Calculated properties

Q: What does r2SCAN+U+rVV10 give for C4H6NiO6 (P2_1/c, No. 14)?
A: The valence band DOS mass is 4.4 m₀, the effective valence band density of states (300 K) is 2.3e+20 per cm³ and the energy offset ΔE to the next same-spin valence band is 0.16 eV.

Task: estimate the r2SCAN+rVV10 result for Bi4(P2S6)3 (P21/c).
Answer: valence band DOS mass 1.7 m₀, effective valence band density of states (300 K) 5.4e+19 per cm³ and energy spacing of the two uppermost valence bands 0.00 eV

Task: estimate the r2SCAN+rVV10 result for LiAsBr4 (C2/c, No. 15).
Answer: valence band DOS mass 2.0 m₀, effective valence band density of states (300 K) 7.2e+19 per cm³ and energy spacing of the two uppermost valence bands 0.02 eV

Q: What does r2SCAN+rVV10 give for SrAl2Br8 (P2/c)?
A: The valence band DOS mass is 4.5 m₀, the effective valence band density of states (300 K) is 2.4e+20 per cm³ and the energy spacing of the two uppermost valence bands is 0.00 eV.